SrAl2Se4 (Cccm) / diffusion Monte Carlo on cohesion (with LDA's fixed nodes, against r2SCAN) / DMC correction to the cohesive energy: 0.03 eV/atom
orthorhombic Sr3OTe2 (Pnma) / diffusion Monte Carlo on cohesion (with LDA's fixed nodes, against r2SCAN) / DMC correction to the cohesive energy: 0.00 eV/atom